Calculated properties

Q: What does RPBE give for volume diffusion of Te in fcc Rh (remark: the same calculation in r2SCAN missed its lab check)?
A: The vacancy-mediated migration barrier of substitutional Te on Rh sites, as an Te–vacancy pair is 1.75 eV.